compound; system; theory; remark; result
the reaction HCHO* → CH2* + O* on Si-terminated Mo5Si3(110); -; RPBE//rev-vdW-DF2; -; "activation barrier from the adsorbed reactant 1.04 eV; energy of the transition state relative to the gas-phase reactant -0.03 eV"
perovskite-structured SrHfO3; (111) film at 0% biaxial strain, space group Pnma, pseudocubic axes a ≤ b ≤ c, single domain at 0 K and fixed strain; r2SCAN+rVV10 with PBEsol's Born charges and ε∞; not checked against measurements; "lowest principal static permittivity 25.5; middle principal static permittivity 28.2; highest principal static permittivity 29.4"